DFT results

When GaAs (F-43m) is measured, the band gap is 1.42 eV (300 K, bulk). DD-r2SCANH with spin-orbit coupling predicts that GaAs has a calculated band gap of 1.2 eV. r2SCAN+D4, averaged at 300 K predicts that BiBr$_{3}$ (space group P2$_{1}$/c, No. 14) has a mean hole mass of 3.54 mₑ. DD-r2SCANH with spin-orbit coupling predicts that NaSb(CO$_{3}$)$_{2}$ (space group R$\bar{3}$, No. 148) has an excess of the least direct gap over the band gap by DD-r2SCANH of 0.05 eV. HSE06 hybrid DFT predicts that MoTeO6 (space group R-3) has a calculated band gap of 2.9 eV. r2SCAN meta-GGA predicts that SrAu$_{2}$Al$_{2}$ (space group I4/mmm, No. 139) has a volume of 21 Å³ per atom. r2SCAN+rVV10 gives KLaSiS$_{4}$ (space group P2$_{1}$, No. 4) (remark: or more) a hole mass in the heaviest direction of 50 mₑ. r2SCAN meta-GGA predicts that CsPd$_{5}$AuI$_{2}$ (space group P4/mmm, No. 123) has a density of 8.71 g/cm³, an energy above competing phases of 206 meV/atom, a cohesive energy of 3.28 eV/atom and a states at Fermi level of 0.89 per eV per atom. r2SCAN, of the electrons alone gives OsSeS (space group Pmn2$_{1}$, No. 31) a refractive index of 4.094 and a birefringence of 0.403. the Bethe-Salpeter equation (on r2SCAN's bands) predicts that BiCl$_{3}$ (space group R$\bar{3}$, No. 148) has a binding energy of the lowest singlet exciton by the Bethe-Salpeter equation of 1.055 eV, a height of the first bright exciton above the lowest singlet of 394 meV, a total oscillator strength of the first bright exciton of 0.20 per nm³ and a height of the lowest singlet exciton above the lowest triplet of 230.7 meV. r2SCAN+rVV10 predicts that Cs$_{2}$Hg$_{3}$PbBi$_{4}$ (space group P4mm, No. 99) has a width of the hyperbolic range of photon energy of 0.85 eV, a chroma C* of 4, a lightness L* of 69, a redness a* of 4, a yellowness b* of 1 and a least plasma energy over polarisations of 0.63 eV. r2SCAN meta-GGA gives YCu$_{2}$Al$_{3}$ (space group P6/mmm, No. 191) a volume of 16 Å³ per atom. HSE06 with spin-orbit coupling predicts that CdZnSi$_{2}$As$_{4}$ (space group I$\bar{4}$, No. 82) has a calculated band gap of 1.7 eV.